## NaCa4(BO3)3 (space group Ama2)
DFT (r2SCAN) results
electron effective mass m_n* (density of states): 0.58 m0
effective density of states in the conduction band at 300 K: 1.1e+19 cm^-3
energy difference between the first and second conduction bands: 0.99 eV
effective mass of a hole (m*_h): 8.5 m0
hole DOS effective mass: 9.1 m0
hole effective density of states (Nv) at 300 K: 6.9e+20 cm^-3

## monoclinic CrPaO5 (space group No. 5)
DFT (r2SCAN) results
electron effective mass m_n* (density of states): 4.6 m0
effective density of states in the conduction band at 300 K: 2.4e+20 cm^-3
energy separation to the next conduction band of the same spin: 0.00 eV
effective mass of a hole (m*_h): 5.2 m0
hole DOS effective mass: 7.3 m0
hole effective density of states (Nv) at 300 K: 5e+20 cm^-3

## triclinic RbAg2TiF8 (space group No. 2)
DFT (r2SCAN) results
electron effective mass m_n* (density of states): 6.1 m0
effective density of states in the conduction band at 300 K: 3.8e+20 cm^-3
energy separation to the next conduction band of the same spin: 2.20 eV
energy of the opposite-spin conduction band minimum above the CBM: 2.27 eV
effective mass of a hole (m*_h): 8.7 m0
hole DOS effective mass: 6.3 m0

## Cs2MoBrCl6 (space group P-1)
r2SCAN+U+rVV10 results
electron effective mass m_n* (density of states): 6.6 m0
effective density of states in the conduction band at 300 K: 4.2e+20 cm^-3
energy separation to the next conduction band of the same spin: 0.00 eV
energy of the opposite-spin conduction band minimum above the CBM: 1.21 eV
effective mass of a hole (m*_h): 2.4 m0
hole DOS effective mass: 1.9 m0

## monoclinic LiRuF5 (space group No. 15)
DFT (r2SCAN) results
electron effective mass m_n* (density of states): 28 m0
effective density of states in the conduction band at 300 K: 3.8e+21 cm^-3
energy separation to the next conduction band of the same spin: 0.25 eV
effective mass of a hole (m*_h): 8.7 m0
hole DOS effective mass: 18 m0
hole effective density of states (Nv) at 300 K: 1.9e+21 cm^-3

## LiBaInO3 (space group P21/m)
DFT (r2SCAN) results
electron effective mass m_n* (density of states): 0.39 m0
effective density of states in the conduction band at 300 K: 6.2e+18 cm^-3
energy difference between the first and second conduction bands: 0.83 eV
effective mass of a hole (m*_h): 3.5 m0
hole DOS effective mass: 11 m0
hole effective density of states (Nv) at 300 K: 8.9e+20 cm^-3

## monoclinic Mg2MnSc2S6 (space group No. 12)
DFT (r2SCAN) results
electron effective mass m_n* (density of states): 0.93 m0
effective density of states in the conduction band at 300 K: 2.3e+19 cm^-3
energy separation to the next conduction band of the same spin: 0.32 eV
effective mass of a hole (m*_h): 3.7 m0
hole DOS effective mass: 4.0 m0
hole effective density of states (Nv) at 300 K: 2e+20 cm^-3

## monoclinic Rb3HSe2O8 (space group No. 12)
DFT (r2SCAN) results
electron effective mass m_n* (density of states): 0.57 m0
effective density of states in the conduction band at 300 K: 1.1e+19 cm^-3
energy difference between the first and second conduction bands: 0.98 eV
effective mass of a hole (m*_h): 8.1 m0
hole DOS effective mass: 8.4 m0
hole effective density of states (Nv) at 300 K: 6.1e+20 cm^-3